Simulation summary

| Compound | System | Theory | Remark | Al 2p3/2 BE (vs. E_vac of the adsorbate-free surface, one-point calibration to experiment) [eV] |
|---|---|---|---|---|
| amorphous Al2O3 with 7.2 F per nm² | surface Al atom (bonded to F and 2 O, and to F of the adsorbate; 1.0 Å below the adsorbate-free surface's top heavy atom) beside intact adsorbed WF6, coverage 0.90 per nm² | r2SCAN ΔSCF on r2SCAN+rVV10 geometries | its lab check passed, but had no case like this; one small patch, and a learned potential made the glass; the surface is metastable, as it has a lower form; its calibration, in a metal, may not carry over; a bond of the surface opens | 81.29 |